DFT results

Calculations on rhombohedral Mo2WV2 (#166) with r2SCAN+SOC yield a ΔEf of -0.1 eV atom⁻¹. With DFT (r2SCAN), we obtain for hexagonal ZnAu3 (#187) a ΔEf of -0.1 eV atom⁻¹. With BEEF-vdW, we obtain for tetragonal ordered Mg0.8Zn0.2In (#123) (remark: doubtful: it includes the strain energy of another functional's geometry) a ΔEf of 0.0 eV atom⁻¹. Calculations on monoclinic PtSn4S5Se5 (#8) with r2SCAN+D3(BJ) yield a ΔEf of -0.5 eV atom⁻¹.